Simulation summary

We ran BEEF-vdW on MgNa2SnSSe3 [Cm] and found that its calculated electronic band gap is 1.0 eV. When AlCu2Ba [R-3m] is calculated with vdW-DF2, the E_f is -0.4 eV atom⁻¹.